With PBEsol, we obtain for a single Co adatom at a close-packed step of V(110) (remark: the same calculation in r2SCAN+rVV10 missed its lab check on metal adatoms; the adatom is metastable, as it's lower once it enters or rearranges the surface; functionals disagree on its spin) an atomic adsorption energy at the ascending step edge, relative to the free atom (negative if bound) of -6.054 eV. With RPBE, we obtain for one Al adatom at the A step of Ir(111), the step with a square microfacet (remark: the same calculation in r2SCAN+rVV10 missed its lab check on metal adatoms) an atomic adsorption energy at the ascending step edge, relative to the free atom (negative if bound) of -5.269 eV. Calculations on a single Al adatom at an A step (with a square microfacet) of Rh(111) with RPBE (remark: the same calculation in r2SCAN+rVV10 missed its lab check on metal adatoms) yield an atomic adsorption energy at the ascending step edge, relative to the free atom (negative if bound) of -5.031 eV.